DFT results

- HgCd<sub>2</sub>S<sub>3</sub> [No. 9]: r²SCAN+rVV10 and r²SCAN (remark: signs depend on the cell's orientation) piezoelectric matrix element e<sub>11</sub> (stress-charge form) 0.36 C m⁻², piezoelectric matrix element e<sub>12</sub> (stress-charge form) -0.37 C m⁻², piezoelectric matrix element e<sub>13</sub> (stress-charge form) 0.02 C m⁻², piezoelectric matrix element e<sub>15</sub> (stress-charge form) 0.26 C m⁻², piezoelectric matrix element e<sub>24</sub> (stress-charge form) 0.26 C m⁻², piezoelectric matrix element e<sub>26</sub> (stress-charge form) -0.35 C m⁻²
- Sr<sub>8</sub>V<sub>6</sub>O<sub>19</sub> [No. 5]: r²SCAN+U and HSE06 (remark: signs depend on the cell's orientation) piezoelectric matrix element e<sub>14</sub> (stress-charge form) 0.01 C m⁻², piezoelectric matrix element e<sub>16</sub> (stress-charge form) 0.09 C m⁻², piezoelectric matrix element e<sub>21</sub> (stress-charge form) 0.13 C m⁻², piezoelectric matrix element e<sub>22</sub> (stress-charge form) 0.58 C m⁻², piezoelectric matrix element e<sub>23</sub> (stress-charge form) 0.12 C m⁻², piezoelectric matrix element e<sub>25</sub> (stress-charge form) 0.03 C m⁻²
- Cu(C<sub>4</sub>H<sub>4</sub>N<sub>2</sub>)(SCN) [No. 4]: r²SCAN+rVV10 and r²SCAN (remark: signs depend on the cell's orientation) piezoelectric matrix element e<sub>14</sub> (stress-charge form) -0.06 C m⁻², piezoelectric matrix element e<sub>16</sub> (stress-charge form) 0.04 C m⁻², piezoelectric matrix element e<sub>21</sub> (stress-charge form) 0.04 C m⁻², piezoelectric matrix element e<sub>22</sub> (stress-charge form) 0.25 C m⁻², piezoelectric matrix element e<sub>23</sub> (stress-charge form) 0.09 C m⁻², piezoelectric matrix element e<sub>25</sub> (stress-charge form) 0.01 C m⁻²
- Bi<sub>3</sub>FeO<sub>7</sub> [No. 4]: r²SCAN+U and PBEsol+U (remark: signs depend on the cell's orientation) piezoelectric matrix element e<sub>34</sub> (stress-charge form) -0.10 C m⁻², piezoelectric matrix element e<sub>36</sub> (stress-charge form) 0.05 C m⁻²
- Cu<sub>3</sub>TaTeS<sub>3</sub> [No. 160]: r2SCAN meta-GGA (remark: signs depend on the cell's orientation) piezoelectric matrix element e<sub>15</sub> (stress-charge form) -0.06 C m⁻², piezoelectric matrix element e<sub>22</sub> (stress-charge form) -0.11 C m⁻², piezoelectric matrix element e<sub>31</sub> (stress-charge form) -0.12 C m⁻², piezoelectric matrix element e<sub>33</sub> (stress-charge form) -0.01 C m⁻²
- CsGa<sub>3</sub> [No. 119]: r2SCAN meta-GGA (remark: signs depend on the cell's orientation) piezoelectric matrix element e<sub>15</sub> (stress-charge form) 0.21 C m⁻², piezoelectric matrix element e<sub>31</sub> (stress-charge form) 0.00 C m⁻²
- C<sub>6</sub>H<sub>15</sub>BrN<sub>3</sub>NaO<sub>3</sub> [No. 159]: r²SCAN+rVV10 and r²SCAN (remark: signs depend on the cell's orientation) piezoelectric matrix element e<sub>11</sub> (stress-charge form) 0.00 C m⁻², piezoelectric matrix element e<sub>15</sub> (stress-charge form) -0.03 C m⁻², piezoelectric matrix element e<sub>31</sub> (stress-charge form) 0.01 C m⁻², piezoelectric matrix element e<sub>33</sub> (stress-charge form) 0.00 C m⁻²
- BaSrAuAs [No. 216]: r²SCAN+rVV10 and r²SCAN (remark: signs depend on the cell's orientation) piezoelectric matrix element e<sub>14</sub> (stress-charge form) -0.10 C m⁻²